First-principles data

Within r²SCAN+rVV10, C12H17NS2 (P2_1, #4) is found to have a cell volume per atom of 9.0 Å^3/atom.

TbPtSb (F-43m) was studied in r²SCAN, where its electron occupation of the 5d subshell per terbium atom equals 2.2, its centre of gravity of the occupied Tb 5d states with respect to the top of the valence band equals -3.01 eV, its electron occupation of the 5d subshell per platinum atom equals 9.0, its centre of gravity of the occupied Pt 5d states with respect to the top of the valence band equals -3.78 eV, its electron occupation of the 5s subshell per antimony atom equals 1.6 and its centre of gravity of the occupied Sb 5s states with respect to the top of the valence band equals -10.11 eV.